- vacancy on the Si site near the interface of SiO2 on the polar faces of 4H-polytype SiC, model 4, 6.4 Å from the SiO2/4H-SiC(000-1) interface (C face, interface 2), on the SiC side, site bonded to 4 C: TASK (remark: one site in one model; a metastable level in HSE06; the defect moves or rebonds away from this site; the same calculation in HSE06 missed its lab check) transition level above valence band of 4H-SiC (+1/-1) 1.37 eV